[r2SCAN+D3(BJ)] ScSbSeTe2 (space group C2/m), sheet, 1 layer: cleavage energy E_cl = 0.31 J m-2
[HSE06] NbRu6Al5 (space group C2/m), Sn substitutional on Al (site 3 of 3), substituted fraction x = 1/10: N(E) within ~0.4 eV of E_F = 0.379 states/eV per atom
[LDA] (100) CsAuSe3 surface (space group C2/c), 9.1 Å thick film: electron affinity (EA) = 3.37 eV
[r2SCAN] MoIrAl (space group Imma), (100) surface, 13.7 Å film: WF = 5.02 eV